Crystal & Method & Remark & log10 of the jump frequency in s⁻¹ from the landing site over the through-membrane barrier at 25 °C & log10 of the frequency factor in s⁻¹ for through-sheet crossing from the as-landed state at 25 °C & log10 of the jump frequency in s⁻¹ from the landing site over the through-membrane barrier at 400 °C & log10 of the frequency factor in s⁻¹ for through-sheet crossing from the as-landed state at 400 °C \\
\hline
atomic chlorine (one atom) on free-standing perfect graphene & transition-state theory on r2SCAN+rVV10 & not checked against measurements; bonds of the sheet break open; the atom probably desorbs more easily than it passes; rough, by a factor of ten or more; no tunnelling & -221.0 & 10.4 & -91.9 & 10.5 \\